Simulation summary

Calculations on Cs2UBr6 (Fm-3m) with r2SCAN+U yield an elastic constant (C11) of 15.6 GPa, an elastic constant (C12) of 8.3 GPa and an elastic constant (C44) of 6.8 GPa. Calculations on FeGeF₄ (C2/c) with r2SCAN+U+rVV10 yield an elastic constant (C44) of 5.3 GPa, an elastic constant (C55) of 17.7 GPa, an elastic constant (C66) of 15.1 GPa, an elastic constant (C15) of 5.1 GPa, an elastic constant (C25) of -0.4 GPa and an elastic constant (C35) of 5.9 GPa. With r2SCAN meta-GGA, we obtain for rock-salt InP (Fm-3m) an elastic constant (C11) of 163 GPa, an elastic constant (C12) of 46.1 GPa and an elastic constant (C44) of 33.8 GPa. Calculations on monoclinic NaSbS2 (C2/c) with r2SCAN meta-GGA yield an elastic constant (C44) of 8.9 GPa, an elastic constant (C55) of 21.6 GPa, an elastic constant (C66) of 19.7 GPa, an elastic constant (C15) of -4.6 GPa, an elastic constant (C25) of 0.5 GPa and an elastic constant (C35) of -9.8 GPa. Calculations on Pt2ZnSi2 (C2/m) with r2SCAN meta-GGA yield an elastic constant (C46) of -12.3 GPa. Calculations on BaSrZn₂F₈ (I4̄) with r2SCAN meta-GGA yield an elastic constant (C11) of 87.6 GPa, an elastic constant (C12) of 56.6 GPa, an elastic constant (C13) of 45.8 GPa, an elastic constant (C33) of 82.3 GPa, an elastic constant (C44) of 18.5 GPa and an elastic constant (C66) of 23.1 GPa. Calculations on ScAu₃ (I4/mmm) with r2SCAN meta-GGA yield an elastic constant (C11) of 170 GPa, an elastic constant (C12) of 102 GPa, an elastic constant (C13) of 128 GPa, an elastic constant (C33) of 177 GPa, an elastic constant (C44) of 64.5 GPa and an elastic constant (C66) of 28.6 GPa. With r2SCAN meta-GGA, we obtain for LaY₂Co₄Ga₂ (C2/m) an elastic constant (C46) of 9.4 GPa. With r2SCAN meta-GGA, we obtain for La₂AgPdO₆ (P1̄) an elastic constant (C11) of 191 GPa, an elastic constant (C12) of 126 GPa, an elastic constant (C13) of 110 GPa, an elastic constant (C22) of 198 GPa, an elastic constant (C23) of 126 GPa and an elastic constant (C33) of 244 GPa. With r2SCAN meta-GGA, we obtain for Ti4MnIr3 (I4/mmm) an elastic constant (C11) of 316 GPa, an elastic constant (C12) of 140 GPa, an elastic constant (C13) of 206 GPa, an elastic constant (C33) of 255 GPa, an elastic constant (C44) of 95.1 GPa and an elastic constant (C66) of 102 GPa. With r2SCAN meta-GGA, we obtain for Mn₃B₄ (Immm) an elastic constant (C11) of 555 GPa, an elastic constant (C12) of 140 GPa, an elastic constant (C13) of 115 GPa, an elastic constant (C22) of 378 GPa, an elastic constant (C23) of 121 GPa and an elastic constant (C33) of 533 GPa. Calculations on C₆H₄CuN₆O₄ (C2/m) with r2SCAN+rVV10 yield an elastic constant (C46) of 0.5 GPa.